First-principles data

Formula, Symmetry, Case, Method, Result, experiment
Bi₂ScSbS₃Te₃, #8, -, r²SCAN+rVV10, hole mass (harmonic mean over directions) 0.229 m_e, -
ordered Sc₀.₂₅In₀.₂₅Al₀.₅N, #6, -, PET-OMAD-S (machine-learned potential), formation energy -1.14 eV/atom, -
Hf₂ZrCN₂, #44, "Va_Zr×, -1% biaxial strain in the (001) plane of the ordered structure, 30-atom supercell", LDA, mean outward shift of the defect site's first shell of neighbours 0.082 Å; largest shift of a host atom 0.096 Å, -
NbMoN₂, #156, "Va_Mo× (site 2 of 2), 32-atom supercell", PBE, density of states within about 0.4 eV of the Fermi level 0.356 states/eV per atom, -
PtAuZn₂Ge₂, #160, "Si_Ge (next to 1 Au, 3 Pt and 6 Zn), 1 of 8 replaced", PBEsol, substitution energy -0.10 eV, -
corundum-type In2O3, R-3c, -, PBE, lattice constant a 5.578 Å; lattice constant c 14.75 Å; density 6.959 g/cm³; mean distance to the nearest neighbour 2.156 Å; shortest distance between two atoms 2.156 Å, "a = 5.49, c = 14.52 Å (corundum type), density 7.3115 g/cm³ (α, corundum)"
MgO, Fm-3m, "(110) surface, 10.4 Å film", PBE, ionization energy 4.62 eV, MgO (Fm-3m): ionisation energy 9.1 eV (UPS)
Mn3Co3Sn2, Amm2, -, PBE, lattice constant a 4.325 Å; lattice constant b 5.534 Å; lattice constant c 9.249 Å, -